Computed values

With r2SCAN+rVV10, we obtain for C6H4MoN6O8Zn2 [I-42m] an abs(C_Q) for Mo of 0.096 MHz, a highest ν_NQR(Mo) of 0.029 MHz, an electric field gradient V_zz at H of 2.86 ×10²¹ V/m², a η_Q(H) of 0.09, an abs(C_Q) for H of 0.198 MHz and a highest ν_NQR(H) of 0.153 MHz. Calculations on MoNa2O2F4 [P21/c] with r²SCAN yield an effective mass of holes at 10° to the a-axis of 8.6 mₑ, a hole mass along the b-axis of 12 mₑ and an effective hole mass along a direction tilted 10° from the normal to the a–b plane of 21 mₑ. With r²SCAN, we obtain for AuAg2PdMg4 [R-3m] a C11 of 146 GPa, a C12 of 60.0 GPa, a C13 of 46.9 GPa, a C33 of 156 GPa, a C44 of 31.0 GPa and a C14 of -18.5 GPa. Calculations on BiRuY4 [C2/c] with r²SCAN yield an electric field gradient V_zz at Ru of -10.1 ×10²¹ V/m², a η_Q(Ru) of 0.12, an abs(C_Q) for Ru of 112 MHz, a highest ν_NQR(Ru) of 33.5 MHz, an electric field gradient V_zz at Bi of 29.1 ×10²¹ V/m² and a η_Q(Bi) of 0.14. With HSE06, we obtain for Np4EuN5 [R-3m] a calculated E_gap of 0.00 eV. Calculations on YMn2O6 [P-31m] with r2SCAN+U yield a magnetisation μ_0M of 0.57 T and a P(E_F) of 100 %. With r²SCAN, we obtain for Co4La8Sr [I4/m] a R at λ = 450 nm of 55 %, a R at λ = 550 nm of 56 %, a R at λ = 633 nm of 57 % and a R at λ = 650 nm of 58 %. With r²SCAN, we obtain for Sc4HfZr3 [Pmn21] a mean atoms-in-molecules (AIM) charge on Sc of 1.01 e, a mean atoms-in-molecules (AIM) charge on Hf of -1.56 e and a mean atoms-in-molecules (AIM) charge on Zr of -0.83 e. Calculations on Cr2TiTe6 [C2/m] with r2SCAN+rVV10 yield an elastic shear modulus of 12.7 GPa, a tensile modulus of 33.7 GPa, a ν of 0.33, a density of 6.24 g/cc, a bulk modulus of 31.8 GPa and a universal elastic anisotropy index of 2.1. Calculations on alpha-LAH with r²SCAN yield an average QTAIM atomic volume of Li of 3.8 Å³, an average QTAIM atomic volume of Al of 5.8 Å³ and an average QTAIM atomic volume of H of 14.4 Å³. With r2SCAN+U, we obtain for VMg2SrF8 [Cmmm] a θ_CW of -0.80 K. With r²SCAN, we obtain for Al4Au4Ca3 [Immm] a hyperbolic window width of 0.00 eV and an interband ε_2 averaged over 800–2500 nm of 36. Calculations on BaIr4In2Sn4 [I-42m] with r2SCAN shifted to the HSE06 gap yield a calculated absorption onset relative to the band gap of 0.24 eV, a direct optical absorption onset E_onset at 10 μm⁻¹ of 1.12 eV, an absorption coefficient at 589 nm from direct transitions of 36 per μm and a photovoltaic efficiency limit of a 0.5 μm film from direct optical transitions of 8.8 %. With r2SCAN+U, we obtain for SrCa2VF8 [P2/m] an energy above hull (E_hull) of 63 meV atom⁻¹ and a density of 3.75 g/cc. Calculations on CaPd4GaSn2 [R-3m] with r²SCAN yield an imaginary part of the dielectric constant due to interband transitions at 0.5 eV of 45, an imaginary part of the dielectric constant due to interband transitions at 0.75 eV of 22, an imaginary part of the dielectric constant due to interband transitions at 1 eV of 17, an imaginary part of the dielectric constant due to interband transitions at 1.25 eV of 13, an imaginary part of the dielectric constant due to interband transitions at 1.5 eV of 13 and an imaginary part of the dielectric constant due to interband transitions at 2 eV of 11. Calculations on Y2CeCs3Te6 [C2/m] with r2SCAN+rVV10 yield a spacing between the uppermost valence band and the next one of like spin of 0.73 eV and a separation of the valence-band edges of the two spin channels of 0.69 eV. Calculations on In3Ru2La2 [P-1] with r²SCAN yield a 5d-projected local density of states at the Fermi level per eV per lanthanum atom of 0.26, a 4f-projected local density of states at the Fermi level per eV per lanthanum atom of 0.047, a 4d-projected local density of states at the Fermi level per eV per ruthenium atom of 0.42, a 5s-projected local density of states at the Fermi level per eV per indium atom of 0.030 and a 5p-projected local density of states at the Fermi level per eV per indium atom of 0.19. With r2SCAN+rVV10, we obtain for AlBr3 [P21/c] an average QTAIM atomic volume of Al of 5.5 Å³ and an average QTAIM atomic volume of Br of 40.8 Å³. Calculations on Al(SeO4)F [C2/c] with r²SCAN yield a ΔE_f of -1.90 eV/atom. Calculations on Pt3MgSi2 [C2/m] with r²SCAN yield an electronic density of states N(E_F) with SO coupling of 0.29 per eV per atom and a cohesive energy per atom with spin-orbit coupling (SOC) of 5.12 eV/atom. With r²SCAN, we obtain for Cr2RuN [R3m] an abs(C_Q) for N of 0.333 MHz and a highest ν_NQR(N) of 0.260 MHz. Calculations on Zn3AgBa2 [Cm] with r²SCAN yield a DOS at E_F of 0.76 per eV per atom. With r²SCAN, we obtain for Ag2PtPd [R3m] an imaginary part of the dielectric constant due to interband transitions at 0.5 eV of 31, an imaginary part of the dielectric constant due to interband transitions at 0.75 eV of 22, an imaginary part of the dielectric constant due to interband transitions at 1 eV of 24, an imaginary part of the dielectric constant due to interband transitions at 1.25 eV of 21, an imaginary part of the dielectric constant due to interband transitions at 1.5 eV of 18 and an imaginary part of the dielectric constant due to interband transitions at 2 eV of 14. With r²SCAN, we obtain for PtZr6Se2 [P-62m] a CIELAB lightness of 81, an a* value of -2, a yellowness (b*) of 4 and a colour coordinate C* (CIELAB) of 5. Calculations on Na3Sn2ClF6 [R-3c] with r²SCAN yield an average QTAIM atomic volume of Na of 8.2 Å³, an average QTAIM atomic volume of Sn of 25.2 Å³, an average QTAIM atomic volume of Cl of 32.3 Å³ and an average QTAIM atomic volume of F of 16.0 Å³. Calculations on Hf2ZrInC [P4/mmm] with r²SCAN yield a 5d orbital population per Hf atom (occupied states) of 3.0, a barycentre of the filled part of the Hf 5d band referenced to the Fermi energy of -2.73 eV, a 4d orbital population per Zr atom (occupied states) of 3.0, a barycentre of the filled part of the Zr 4d band referenced to the Fermi energy of -2.57 eV, a 5s orbital population per In atom (occupied states) of 1.1 and a barycentre of the filled part of the In 5s band referenced to the Fermi energy of -6.80 eV. With r2SCAN+rVV10, we obtain for Cd4MgS5 [R3m] a basal-plane hole effective mass of 0.85 mₑ and a c-axis hole effective mass of 21 mₑ. With HSE06, we obtain for K2GeVF6 [P-1] a size of the largest magnetic moment inside any vanadium atomic sphere of 2.27 Bohr magnetons. Calculations on Co3Ge2Si [P1] with r²SCAN yield a 3d-projected local density of states at the Fermi level per eV per cobalt atom of 0.34, a 4s-projected local density of states at the Fermi level per eV per germanium atom of 0.008, a 4p-projected local density of states at the Fermi level per eV per germanium atom of 0.043 and a 3p-projected local density of states at the Fermi level per eV per silicon atom of 0.042. Calculations on Ga2CuPt4Y [R-3m] with r²SCAN yield an average QTAIM atomic volume of Y of 14.9 Å³, an average QTAIM atomic volume of Pt of 21.1 Å³, an average QTAIM atomic volume of Cu of 9.7 Å³ and an average QTAIM atomic volume of Ga of 11.8 Å³. Calculations on C13H8Br2ClNO [P-1] with r2SCAN+rVV10 yield an electron band mass of 9.90 mₑ. With r²SCAN, we obtain for CeMgPt [P-62m] a ΔE_f of -0.92 eV/atom.